compound; case; method; remark; contact hyperfine parameter for O-17 [MHz]; principal ¹⁷O hyperfine coupling constant of smallest magnitude [MHz]; intermediate-magnitude principal component of the oxygen-17 hyperfine interaction [MHz]; ¹⁷O HFC tensor principal value of greatest magnitude [MHz]
InGaZnO₄ (amorphous, quench rate = 270 K/ps); "O atom (neighbours Zn at 1.92 Å (which has 4 O), Zn at 1.97 Å (5 O), Zn at 2.07 Å (5 O), In at 2.13 Å (5 O); 2.47 Å from the defect) at interstitial H (charge 0; as H on metal; nearest metals Zn at 1.8 Å, Ga at 2.0 Å, Zn at 2.7 Å, In at 3.1 Å and Ga at 3.1 Å)"; r2SCAN; "a learned potential made the glass; the structure isn't a minimum in HSE06; this form is never the stable one in HSE06"; -24.0; -9.3; -9.6; -53.0
Ga₂O₃ (amorphous); "O atom (neighbours Ga at 1.85 Å (which has 5 O), Ga at 1.95 Å (5 O), Ga at 2.02 Å (5 O); H at 2.28 Å; 2.28 Å from the defect) at interstitial H (charge 0; as unbonded H; nearest metals Ga at 2.4 Å, Ga at 2.4 Å, Ga at 2.5 Å, Ga at 2.7 Å and Ga at 3.0 Å)"; LAK on r2SCAN geometries; "a learned potential made the glass; this form is never the stable one in HSE06"; -33.3; -19.0; -19.9; -60.9
indium zinc oxide (amorphous, 1 In per 1 Zn); "O atom (neighbours Zn at 1.97 Å (which has 3 O), Zn at 1.99 Å (4 O), Zn at 2.00 Å (4 O), In at 2.34 Å (5 O); 2.97 Å from the defect) at an O vacancy (charge +1; the missing O was bonded to 1 In and 2 Zn; nearest metals Zn at 1.7 Å, Zn at 1.9 Å, In at 2.1 Å, Zn at 3.4 Å and Zn at 3.5 Å)"; HSE06 on r2SCAN geometries; "not checked against measurements; a learned potential made the glass; this form is never the stable one in HSE06"; -13.5; -5.9; -6.0; -28.7
amorphous In-Zn oxide (In:Zn = 1:3); "O atom (neighbours In at 2.02 Å (which has 4 O), Zn at 2.03 Å (4 O), Zn at 2.03 Å (4 O), Zn at 2.35 Å (4 O); 2.79 Å from the defect) at an O vacancy (charge +1; the missing O was bonded to 1 In and 3 Zn; nearest metals Zn at 1.9 Å, Zn at 1.9 Å, Zn at 2.5 Å, In at 2.6 Å and In at 3.3 Å)"; HSE06 on r2SCAN geometries; "not checked against measurements; a learned potential made the glass; it may ionize in a larger cell; this form is never the stable one in HSE06"; -68.1; -59.9; -60.8; -83.7
indium gallium oxide (amorphous, 2 In per 1 Ga); "O atom (neighbours In at 2.12 Å (which has 5 O), In at 2.19 Å (5 O), In at 2.27 Å (5 O), In at 2.45 Å (6 O); 3.26 Å from the defect) at an O vacancy (charge +1; the missing O was bonded to 4 In; nearest metals In at 2.1 Å, In at 2.2 Å, In at 2.3 Å, In at 2.7 Å and Ga at 3.6 Å)"; r2SCAN; "not checked against measurements; a learned potential made the glass; this form is never the stable one in HSE06"; -56.3; -42.3; -42.8; -83.8
amorphous indium gallium zinc oxide with an atomic ratio of In:Ga:Zn = 1:4:1; "O atom (neighbours Ga at 1.86 Å (which has 4 O), Ga at 1.88 Å (3 O), Zn at 2.12 Å (4 O), Ga at 2.19 Å (5 O); 3.27 Å from the defect) at an O vacancy (charge +1; the missing O was bonded to 1 In and 3 Ga; nearest metals Ga at 1.8 Å, Ga at 2.1 Å, Ga at 2.5 Å, In at 2.5 Å and Ga at 3.2 Å)"; LAK on r2SCAN geometries; "not checked against measurements; a learned potential made the glass; this form is never the stable one in HSE06"; -34.8; -25.9; -26.2; -52.4
amorphous In-Ga-Zn oxide (In:Ga:Zn = 1:3:6); "O atom (neighbours Zn at 1.90 Å (which has 4 O), Zn at 1.92 Å (4 O), Zn at 1.92 Å (3 O), Zn at 2.08 Å (3 O); 2.48 Å from the defect) with the most spin in its sphere at an O vacancy holding two H (charge +1; as two H on metals; the missing O was bonded to 4 Zn; nearest metals Zn at 1.8 Å, Zn at 2.1 Å, Zn at 2.5 Å, Zn at 2.8 Å and Ga at 3.4 Å)"; LAK on r2SCAN geometries; "a learned potential made the glass; the structure isn't a minimum in HSE06; this form is never the stable one in HSE06"; -32.0; 2.0; 2.0; -101
gallium zinc oxide (amorphous, 5 Ga per 1 Zn); "O atom (neighbours Ga at 1.87 Å (which has 4 O), Ga at 1.88 Å (4 O), Zn at 2.01 Å (5 O); H at 2.16 Å; 2.16 Å from the defect) at interstitial H (charge 0; as H on metal; nearest metals Zn at 1.9 Å, Ga at 1.9 Å, Ga at 2.2 Å, Ga at 2.9 Å and Zn at 2.9 Å)"; r2SCAN; "a learned potential made the glass; this form is never the stable one in HSE06"; -24.3; -7.3; -7.5; -58.1
gallium zinc oxide (amorphous, 2 Ga per 1 Zn); "O atom (neighbours Ga at 1.80 Å (which has 4 O), Ga at 1.89 Å (3 O), Zn at 1.95 Å (4 O); 2.62 Å from the defect) at an O vacancy (charge +1; the missing O was bonded to 3 Ga; nearest metals Ga at 1.7 Å, Ga at 2.4 Å, Zn at 3.3 Å, Zn at 3.4 Å and Ga at 3.5 Å)"; LAK on r2SCAN geometries; "not checked against measurements; a learned potential made the glass; this form is never the stable one in HSE06"; -64.4; -50.9; -51.6; -90.6
amorphous indium gallium zinc oxide with an atomic ratio of In:Ga:Zn = 1:3:2; "O atom (neighbours Ga at 1.84 Å (which has 3 O), Ga at 1.88 Å (4 O), Zn at 2.02 Å (4 O); 3.26 Å from the defect) at an O vacancy holding one H (charge 0; as H on metal; the missing O was bonded to 2 Ga and 1 Zn; nearest metals Zn at 1.4 Å, Ga at 1.9 Å, Ga at 2.3 Å, Zn at 3.1 Å and Zn at 3.7 Å)"; LAK on r2SCAN geometries; "not checked against measurements; a learned potential made the glass; this form is never the stable one in HSE06"; -36.8; -26.0; -26.5; -57.8
In₂O₃ (amorphous); "O atom (neighbours In at 2.12 Å (which has 5 O), In at 2.15 Å (5 O), In at 2.15 Å (4 O), In at 2.52 Å (6 O); 2.73 Å from the defect) at an O vacancy (charge +1; the missing O was bonded to 3 In; nearest metals In at 1.9 Å, In at 2.0 Å, In at 2.9 Å, In at 3.6 Å and In at 3.7 Å)"; LAK on r2SCAN geometries; "not checked against measurements; a learned potential made the glass; it may ionize in a larger cell; this form is never the stable one in HSE06"; -62.4; -54.2; -54.5; -78.4
gallium zinc oxide (amorphous, 1 Ga per 5 Zn); "O atom (neighbours Ga at 1.82 Å (which has 3 O), Zn at 1.93 Å (4 O), Zn at 2.09 Å (4 O); 2.88 Å from the defect) at an O vacancy (charge +1; the missing O was bonded to 1 Ga and 3 Zn; nearest metals Ga at 1.7 Å, Zn at 1.9 Å, Zn at 2.2 Å, Zn at 2.7 Å and Zn at 3.3 Å)"; r2SCAN; "not checked against measurements; a learned potential made the glass; the structure isn't a minimum in HSE06; this form is never the stable one in HSE06"; -27.6; -12.1; -12.4; -58.3
amorphous indium gallium zinc oxide with an atomic ratio of In:Ga:Zn = 5:1:6; "O atom (neighbours Zn at 1.97 Å (which has 3 O), In at 2.12 Å (5 O), Zn at 2.14 Å (5 O), Zn at 2.14 Å (4 O); 2.59 Å from the defect) at interstitial H (charge 0; as H on metal; nearest metals Zn at 1.7 Å, Zn at 1.7 Å, In at 3.0 Å, Ga at 3.3 Å and Zn at 3.7 Å)"; HSE06 on r2SCAN geometries; "a learned potential made the glass; the structure isn't a minimum in HSE06; this form is never the stable one in HSE06"; -33.4; -5.2; -5.8; -89.3
amorphous indium gallium zinc oxide with an atomic ratio of In:Ga:Zn = 1:2:1; "O atom (neighbours Ga at 1.88 Å (which has 4 O), Ga at 1.92 Å (5 O), Zn at 2.21 Å (5 O), In at 2.31 Å (5 O); 2.72 Å from the defect) at an O vacancy holding two H (charge +1; as H2; the missing O was bonded to 2 In, 1 Ga and 1 Zn; nearest metals Zn at 2.3 Å, In at 2.3 Å, In at 2.5 Å, Ga at 2.5 Å and In at 3.3 Å)"; LAK on r2SCAN geometries; "not checked against measurements; a learned potential made the glass; this form is never the stable one in HSE06"; -63.8; -54.8; -55.2; -81.4
amorphous In-Ga-Zn oxide (In:Ga:Zn = 1:1:2); "O atom (neighbours Ga at 1.84 Å (which has 4 O), Zn at 1.94 Å (4 O), In at 2.06 Å (5 O); 2.62 Å from the defect) at an O vacancy (charge +1; the missing O was bonded to 1 In, 1 Ga and 2 Zn; nearest metals Zn at 2.2 Å, Ga at 2.3 Å, In at 2.5 Å, Zn at 2.7 Å and Zn at 2.9 Å)"; r2SCAN; "not checked against measurements; a learned potential made the glass; this form is never the stable one in HSE06"; -68.7; -60.0; -60.2; -85.9
amorphous indium gallium zinc oxide with an atomic ratio of In:Ga:Zn = 10:1:1; "O atom (neighbours In at 2.17 Å (which has 4 O), In at 2.18 Å (6 O), In at 2.21 Å (6 O), In at 2.39 Å (6 O); 3.0 Å from the defect) at an O vacancy (charge +1; the missing O was bonded to 3 In; nearest metals In at 2.0 Å, In at 2.2 Å, In at 2.3 Å, In at 3.1 Å and In at 3.6 Å)"; HSE06 on r2SCAN geometries; "not checked against measurements; a learned potential made the glass; it may ionize in a larger cell; this form is never the stable one in HSE06"; -52.7; -44.7; -45.0; -68.3